Li2MgSnTe4 (space group P2/m, no. 10)
functional: r2SCAN+rVV10
volume: 26.2 Å³/atom

KSrF3 (space group R3c, no. 161)
functional: r2SCAN
volume: 19.4 Å³/atom

TaNbNF7 (space group P21, no. 4)
functional: r2SCAN+D4
volume: 14.9 Å³/atom

AcSnGe (space group Cmcm)
functional: r2SCAN
volume: 30.0 Å³/atom